{"compound": "NiCuSi2", "space_group": "P-4m2", "system": "without spin polarization", "method": "r2SCAN meta-GGA", "D_calc [g/cm3]": 5.89, "E_coh per atom [eV atom⁻¹]": 4.73, "density of states at the Fermi level [per eV per atom]": 0.183}
{"compound": "Li2O", "space_group": "P-62m", "system": "(10-12) surface", "method": "r2SCAN meta-GGA", "surface energy per unit area [J/m²]": 0.87}
{"compound": "Sr2Ru2O7", "space_group": "Fd-3m", "method": "r2SCAN meta-GGA", "remark": "not an altermagnet", "current spin polarization along the optimal direction [%]": 0.00, "maximal altermagnetic spin-splitting energy [eV]": 0.00, "avg. altermagnetic splitting ΔE_avg [eV]": 0.000}
{"compound": "CuCo2FeO5", "space_group": "Cmcm", "method": "r2SCAN+U", "magnetic moment per atom [μB/atom]": 0.00}
{"compound": "Ta7BiP", "space_group": "C2/m", "method": "r2SCAN+rVV10", "enthalpy of formation [eV atom⁻¹]": -0.19}
{"compound": "Cu2TiO4", "space_group": "P2/m", "method": "r2SCAN meta-GGA", "magnetic moment per atom [μB/atom]": 0.00}
{"compound": "AlTiSe3", "space_group": "P21/m", "method": "r2SCAN+rVV10", "atomic volume [Å³/atom]": 21.8}
{"compound": "NaMgCd6", "space_group": "P-6m2", "method": "r2SCAN meta-GGA", "bulk modulus B [GPa]": 46}
{"compound": "Sc4Mg3Ag3", "space_group": "P4mm", "method": "r2SCAN meta-GGA", "enthalpy of formation [eV atom⁻¹]": -0.17}
{"compound": "MgGeTeO6", "space_group": "P42nm", "method": "r2SCAN+U+rVV10", "atomic volume [Å³/atom]": 10.2}
{"compound": "Au3Ga4Al2", "space_group": "Immm", "method": "r2SCAN meta-GGA", "D_calc [g/cm3]": 9.23, "energy relative to the most stable decomposition products [meV atom⁻¹]": 14, "E_coh per atom [eV atom⁻¹]": 3.48, "density of states at the Fermi level [per eV per atom]": 0.27}
{"compound": "LiMgHf2Ir2AlSn", "space_group": "R3m", "method": "HSE06 hybrid DFT", "theoretical bandgap [eV]": 1.88}
{"compound": "V6SiB", "space_group": "Pmc21", "method": "r2SCAN meta-GGA", "shear modulus μ [GPa]": 105, "modulus of elasticity in tension [GPa]": 269}
{"compound": "Mg2VO3", "space_group": "C2/m", "method": "r2SCAN+U", "atomic volume [Å³/atom]": 9.6}
{"compound": "BaV4O6", "space_group": "P4/mmm", "system": "(100)-oriented surface", "method": "r2SCAN meta-GGA", "surface energy per unit area [J/m²]": 1.16}
{"compound": "Sc3TiMnP5", "space_group": "P3m1", "method": "r2SCAN+rVV10", "enthalpy of formation [eV atom⁻¹]": -1.30}